First-principles data

We ran ωB97M-V//r²SCAN+rVV10 on the reaction Al(NMe2)* + F* + HNMe2(g) → Al(NMe2)2* + HF(g) at a top Al atom (originally bonded to 4 F and 2 O) on amorphous AlOF (in a rebuilt form of the surface, 1.39 nm² cell) (remark: not checked against measurements; one site of one small amorphous model) and found that its ligand-uptake reaction energy is 0.80 eV.